Computed values

1. Ga2O3 (Pbcn): vdW-DF-cx (remark: doubtful: it includes the strain energy of another functional's geometry) formation energy -2.0 eV per atom; vs experimental value: Ga2O3 (C2/m): formation enthalpy -1080 kJ/mol (298 K)
2. Cd5ZnO6 (C2/m): PBEsol+D3 (remark: doubtful: it includes the strain energy of another functional's geometry) formation energy -1.2 eV per atom
3. Nb12Pd3In (Pmmm), neutral Pd vacancy (site 2 of 2), 32-atom cell: HSE06 density of states N(E) averaged over approximately EF ± 0.4 eV 0.829 states/eV per atom
4. NaAuI3 (C2/m): PBEsol calculated Eg (direct) 0.400 eV
5. YRu4P2 (P42/mnm), (001) surface, 7.5 Å film: HSE12s calculated band-gap energy 0.0 eV
6. BaCuSn (P4/nmm), (100) surface, 4.7 Å film: LDA (remark: doubtful) density of states N(E) averaged over approximately EF ± 0.2 eV 0.620 states/eV per atom
7. TiTaWAl (P4mm), (110) surface plane, 4.6 Å thin film: HSE06 (remark: doubtful: it includes the strain energy of another functional's geometry) surface formation energy 2.5 J/m2
8. Ge3Si2C (P3m1), Ge_C^{×} defect, 54-atom cell, μi = μi(pure element): r²SCAN+rVV10 ΔEf -2.2 eV
9. Zr3NbCu2 (P4/mmm): HSE06 (remark: doubtful: it includes the strain energy of another functional's geometry) formation energy 0.0 eV per atom
10. MAX-phase V2CGe: HSEsol density of states N(E) averaged over approximately EF ± 0.2 eV 0.425 states/eV per atom
11. Ca2CoTeO6 (P2_1/c), (010) surface plane, 11.2 Å thin film: HSE06 CBM depth below vacuum 3.8 eV
12. K2N2O5 (P1), Se substituting for O (site 2 of 5), 1 in 20: PBEsol ΔE_sub 2.5 eV
13. CaY2Au2CuIn3 (Amm2): LDA density of states N(E) averaged over approximately EF ± 0.2 eV 0.417 states/eV per atom
14. TiTa6W (Pm-3): r²SCAN+rVV10 density of states N(E) averaged over approximately EF ± 0.4 eV 0.906 states/eV per atom
15. HfZrTi2As2 (I4mm), (100) surface, 5.6 Å film: r2SCAN surface formation energy 2.0 J/m2
16. TaWGeSi3 (P4mm), W_Ta^{×} defect, 24-atom cell, μi = μi(pure element): HSE06 (remark: doubtful: it includes the strain energy of another functional's geometry) ΔEf 0.4 eV
17. CaC4O4 (I4_1/amd), V_C^{×} defect (3-fold site), 36-atom host supercell: vdW-DF net μ_spin per cell 2 Bohr magnetons, largest atomic spin magnetic moment 1.200 Bohr magnetons
18. AgGaSe2O8 (C2/m), neutral Ag-on-Ga antisite, 48-atom cell: LDA (remark: doubtful: the moment doesn't fit the electron count, so bands are partly filled on this k-mesh) net μ_spin per cell 1.831 Bohr magnetons, largest atomic spin magnetic moment 0.505 Bohr magnetons
19. Y5Ru2Au (Fmmm), Ar_i^{×} defect, 32-atom host supercell: MS1 density of states N(E) averaged over approximately EF ± 0.4 eV 0.730 states/eV per atom
20. L12 CoPt3, Mg_Pt defect, on 1 of 24 sublattice sites: r2SCAN (remark: doubtful) net μ_spin per cell 22.66 Bohr magnetons
21. SrBiAsO5 (P-1), N_O defect (site 5 of 5), on 1 of 30 sublattice sites: PBEsol net μ_spin per cell 1 Bohr magnetons, largest atomic spin magnetic moment 0.389 Bohr magnetons
22. Ti3Fe (Pm-3n): LDA (remark: doubtful: it includes the strain energy of another functional's geometry) formation energy -0.1 eV per atom
23. HfIrCoAl (F-43m), (110) surface plane, 8.7 Å thin film: optB86b-vdW density of states N(E) averaged over approximately EF ± 0.2 eV 0.607 states/eV per atom, largest atomic spin magnetic moment 0.038 Bohr magnetons
24. Pt3Ni (P-6m2): r2SCAN (remark: doubtful: the run may have ended in a false, metastable or unconverged electronic or spin state) density of states N(E) averaged over approximately EF ± 0.4 eV 1.116 states/eV per atom, spin polarization near EF -42.44 %, largest atomic spin magnetic moment 1.119 Bohr magnetons
25. Al6PAs5 (C2), (100) surface plane, 6.0 Å thin film: r²SCAN+D3(BJ) calculated band-gap energy 0.7 eV
26. CaYAuSn (F-43m), (110) surface plane, 7.8 Å thin film: r2SCAN surface formation energy 0.7 J/m2
27. Hf2Mn3Ga (R-3m), Ga_Hf^{×} defect, 24-atom cell, μi = μi(pure element): LDA (remark: doubtful: it includes the strain energy of another functional's geometry) ΔEf 1.0 eV
28. IrPd3Al4 (R3), Ga_Al defect (next to 6 Al, 2 Ir and 5 Pd), on 1 of 16 sublattice sites: LDA (remark: doubtful: it includes the strain energy of another functional's geometry) ΔE_sub 0.6 eV
29. MgCd2ZnTe2S2 (Cmm2): SCAN+rVV10 volume per atom 27 Å³ per atom
30. BaSrPdAg (F-43m), (110) surface plane, 13.5 Å thin film: r2SCAN vacuum work function 2.2 eV
31. HfTiMoNi (P4mm), (110) surface plane, 9.0 Å thin film: optPBE-vdW density of states N(E) averaged over approximately EF ± 0.2 eV 1.136 states/eV per atom
32. ScCoCuSn (F-43m), V_Sc^{×} defect, 32-atom cell, μi = μi(pure element): PBEsol (remark: doubtful) ΔEf 1.2 eV